Computed values

* Rh (Fm-3m), Ti randomly substituted for Rh, 5.8 defects per 100 lattice sites: DFT-PBEsol density 12.2 g/cm³, volume change from the perfect crystal with as many sites (uncertain by 0.5 points or more) 0.5 %
* amorphous In-Ga-Zn-O (In:Ga:Zn = 2:1:3), Zn atom (bonded to 4 O; 3.36 Å from the defect) at interstitial H (charge -1; as a hydroxyl; nearest metals Zn at 2.3 Å, Zn at 2.4 Å, Ga at 2.7 Å, Zn at 2.9 Å and Ga at 3.0 Å): DFT-r2SCAN (remark: such values missed their lab check; a learned potential made the glass; it may ionize in a larger cell; metals trap two of the electrons, and in HSE06 such forms are almost never as stable as charge +1) quadrupole coupling C_Q of ⁶⁷Zn 13.6 MHz, field-gradient asymmetry η 0.60